According to DFT (r2SCAN), BaMgZn4P4 (space group P-3m1) has a D_calc of 4.64 g/cm³, an energy above the convex hull of competing phases of 35 meV per atom and a crystal binding energy relative to isolated atoms of 2.95 eV atom⁻¹.
At the DFT (PBE) level, RhPtZn₂ (space group No. 225) shows a D_calc of 12.64 g/cm³, an energy above the convex hull of competing phases of -39 meV per atom, a crystal binding energy relative to isolated atoms of 3.88 eV atom⁻¹ and a DOS(EF) of 0.33 per eV per atom.
According to DFT (r2SCAN), Heusler LuAu₂In has a D_calc of 14.05 g/cm³, an energy above the convex hull of competing phases of 10 meV per atom, a crystal binding energy relative to isolated atoms of 4.12 eV atom⁻¹ and a DOS(EF) of 0.39 per eV per atom.
At the DFT (r2SCAN) level, La3Pt4Ge4 (space group Immm) shows a D_calc of 10.40 g/cm³, an energy above the convex hull of competing phases of 42 meV per atom, a crystal binding energy relative to isolated atoms of 5.64 eV atom⁻¹ and a DOS(EF) of 0.56 per eV per atom.
At the r2SCAN+rVV10 level, BaSi3P2S4 (space group C2) shows a D_calc of 3.01 g/cm³, an energy above the convex hull of competing phases of 38 meV per atom and a crystal binding energy relative to isolated atoms of 4.54 eV atom⁻¹.
At the DFT (r2SCAN) level, Na4NiO4 (space group P-1) shows a D_calc of 3.08 g/cm³ and a crystal binding energy relative to isolated atoms of 3.61 eV atom⁻¹.
At the r2SCAN+rVV10 level, LiAlS₂ (lithium aluminum disulfide) (space group No. 122) shows a D_calc of 2.08 g/cm³, an energy above the convex hull of competing phases of -77 meV per atom and a crystal binding energy relative to isolated atoms of 4.35 eV atom⁻¹.
At the DFT (PBE) level, CeRu₃Ge₂ (space group No. 191) shows a D_calc of 9.41 g/cm³, an energy above the convex hull of competing phases of 106 meV per atom, a crystal binding energy relative to isolated atoms of 5.77 eV atom⁻¹ and a DOS(EF) of 0.99 per eV per atom.
According to DFT (r2SCAN), BeSeO₄ (beryllium selenate) (space group No. 82) has a D_calc of 3.27 g/cm³, an energy above the convex hull of competing phases of -63 meV per atom and a crystal binding energy relative to isolated atoms of 4.38 eV atom⁻¹.
According to DFT (r2SCAN), HfOsP (space group No. 189) has a D_calc of 14.72 g/cm³, a crystal binding energy relative to isolated atoms of 6.91 eV atom⁻¹ and a DOS(EF) of 0.615 per eV per atom.
At the r2SCAN+D4 level, MoTeS (space group No. 51) shows a D_calc of 6.38 g/cm³ and an energy above the convex hull of competing phases of 17 meV per atom.
According to DFT (r2SCAN), WOsPt (space group No. 62) has a D_calc of 21.18 g/cm³, an energy above the convex hull of competing phases of 48 meV per atom, a crystal binding energy relative to isolated atoms of 7.40 eV atom⁻¹ and a DOS(EF) of 0.58 per eV per atom.
At the r2SCAN+U level, Na2FeO3 (space group Cc) shows a D_calc of 3.60 g/cm³.
At the r2SCAN+D4 level, S3I (space group C2/m) shows a D_calc of 2.86 g/cm³.
At the DFT (r2SCAN) level, Sc₃NiCuSi (space group No. 11) (spin polarization neglected) shows a D_calc of 4.49 g/cm³, a crystal binding energy relative to isolated atoms of 4.76 eV atom⁻¹ and a DOS(EF) of 0.57 per eV per atom.
At the DFT (PBE) level, LaRuGe₃ (space group No. 107) shows a D_calc of 7.50 g/cm³, an energy above the convex hull of competing phases of -45 meV per atom, a crystal binding energy relative to isolated atoms of 5.06 eV atom⁻¹ and a DOS(EF) of 0.42 per eV per atom.